Computed values

S atom adsorbed on the clean Mo(110) surface, coverage 0.89 per nm² | rev-vdW-DF2 | shortest bond from adsorbate S to surface Mo: 2.39 Å
BuSH adsorbed on bare β-Mo2N(001), coverage 0.69 per nm², intact | vdW-DF2 (remark: the surface is metastable, as it has a lower form; at best metastable, as a reacted form is lower in r2SCAN+rVV10) | shortest bond from adsorbate S to surface Mo: 2.61 Å